Crystal & Space group & Case & Theory & Result \\
\hline
Al & Fm-3m & interstitial O at the 1/2⟨110⟩ edge dislocation, Burgers vector 1/2⟨110⟩, line along ⟨112⟩, glide plane (111), one defect per 9.8 Å of line & DFT-PBEsol & distance from O to its nearest atom (at the core) 1.92 Å; Löwdin charge of O (at the core) -0.73 e; distance of its best site from the core's centre 2.0 Å; excess Voronoi volume of its best site in the clean core 5.7 % \\
GaAs & F-43m & O on As's site at the Ga core of the 30° Shockley partial, Burgers vector 1/6⟨112⟩, line along ⟨110⟩, glide plane (111), core structure: glide set, with its core atoms paired along the line, one defect per 16.0 Å of line & DFT (r2SCAN) & distance from O to its nearest atom (in the bulk, charge +1) 2.01 Å; Löwdin charge of O (in the bulk, charge +1) -0.67 e \\
silicon carbide & P6$_{3}$mc & O_C at the C core of the basal-plane 30° Shockley partial dislocation, 4H polytype, Burgers vector 1/3⟨1-100⟩, line along ⟨11-20⟩, glide plane (0001), core structure: glide set, with its core atoms paired along the line, one defect per 12.3 Å of line & DFT (r2SCAN) & distance from O to its nearest atom (at the core, charge 0) 1.81 Å; Löwdin charge of O (at the core, charge 0) -0.72 e; distance of its best site from the core's centre (charge 0) 0.5 Å; excess Voronoi volume of its best site in the clean core (charge 0) -4.3 % \\
germanium & Fd$\bar{3}$m & O interstitial at the 90° Shockley partial dislocation, Burgers vector 1/6⟨112⟩, line along ⟨110⟩, glide plane (111), core structure: glide set, with the double-period reconstruction, one defect per 16.1 Å of line & DFT (r2SCAN) & distance from O to its nearest atom (at the core, charge 0) 1.79 Å; Löwdin charge of O (at the core, charge 0) -0.73 e; distance of its best site from the core's centre (charge 0) 2.9 Å; excess Voronoi volume of its best site in the clean core (charge 0) 4.9 % \\
carbon & Fd$\bar{3}$m & O_C at the 90° Shockley partial, Burgers vector 1/6⟨112⟩, line along ⟨110⟩, glide plane (111), core structure: glide set, with the double-period reconstruction, one defect per 10.1 Å of line & DFT (r2SCAN) & distance from O to its nearest atom (at the core, charge 0) 1.39 Å; Löwdin charge of O (at the core, charge 0) -0.30 e; Hirshfeld moment of O (at the core, charge 0) 0.02 μB; distance of its best site from the core's centre (charge 0) 0.8 Å; excess Voronoi volume of its best site in the clean core (charge 0) 3.4 % \\
rhodium metal & Fm$\bar{3}$m & oxygen interstitial at an edge dislocation with Burgers vector b = 1/2⟨110⟩, slip vector 1/2⟨110⟩ on (111), line sense along ⟨112⟩, one defect per 9.3 Å of dislocation length & DFT-PBEsol & distance from O to its nearest atom (at the core) 1.95 Å; Löwdin charge of O (at the core) -0.57 e; distance of its best site from the core's centre 3.3 Å; excess Voronoi volume of its best site in the clean core 4.8 % \\